Calculated properties

NaCs₂At₃ (No. 164) / r²SCAN / volume 53.1 Å3/atom
SnAuAg (No. 216) / PET-MAD-S 1.6 (machine-learned potential) / frequency of the lowest Γ-point optical mode (negative values denote imaginary frequencies) 106.3 cm^-1
ZrSe2Cl2 (C2/m) / HSE12 / calculated energy gap 2.00 eV
CoBaAsO₆ (No. 149) / HSE06 / volume 13.3 Å3/atom